First-principles data

When Rb2LiPbBr5 (Cmc21) is calculated with r2SCAN+rVV10, the electron effective mass along a is 0.31 m0 and the electron effective mass along c is 1.9 m0. When Ba2LaGaS5 (P-1) is calculated with r2SCAN+rVV10, the electron effective mass me* (4° off the b-axis) is 0.47 m0, the electron effective mass m* along a direction tilted 12° from the reciprocal axis a* is 0.65 m0 and the electron m* at 8° relative to the a–b plane normal is 1.6 m0.